| formula | case | functional | remark | magnetic moment per atom [μ_B/atom] |
|---|---|---|---|---|
| murashkoite (FeP) | (100) surface plane, 10.2 Å film | DFT (PBEsol) | not the ground state | 0.37 |
| CoFe3 | (010) slab, about 8 Å thick ({110} on the underlying cubic axes) | rVV10 | - | 2.37 |